{"formula": "Sr5BiP2", "sg": "I4/mcm", "xc": "r2SCAN+rVV10", "theoretical band gap [eV]": 0.50}